Computed values

| Formula | Space group | System | Method | Remark | Result |
|---|---|---|---|---|---|
| MoO3 | Cmcm | at 4 GPa | rev-vdW-DF2 | - | longest O bond length in the first coordination shell 1.938 Å; volume change -7.995 % |
| MoW$_{2}$Si$_{6}$ | C222 | -1% [001] uniaxial strain | WC | doubtful: it includes the strain energy of another functional's geometry | elastic strain energy 1.623 meV atom⁻¹ |
| Zr$_{2}$SrBaO$_{6}$ | Pmm2 | +1.5% [001] uniaxial strain | DFT-PBEsol | doubtful | hole effective mass m$_{h}$* harmonically averaged over directions 1.512 m_e |
| Ga$_{3}$PSb$_{2}$ | C222 | - | DFT-PBE | - | volume per atom 26.7 Å^3/atom |